Computed values

LAK run on Y-Ir-Ni-Al compound Y3Ir2NiAl3 in P31m, neutral aluminum interstitial, simulation box of 27 atoms finished: N(E) within ~0.4 eV of EF = 0.489 states/eV per atom
GGA-PBEsol run on Sn2GeSi9 in P1, indium substitutional on tin (next to 2 Ge and 2 Si), 1-in-4 replacement finished: computed energy gap between occupied and unoccupied states = 0.000 eV
r²SCAN run on Cd6TeSe5 in P1 (remark: doubtful: it includes the strain energy of another functional's geometry) finished: ΔH_mix relative to CdTe (P3121) and CdSe (P3121) = 9.140 meV atom⁻¹
PBEsol+D3 run on sodium thallium iodide Na4TlI5 in Immm (remark: doubtful) finished: conduction-band effective mass = 0.37 m_e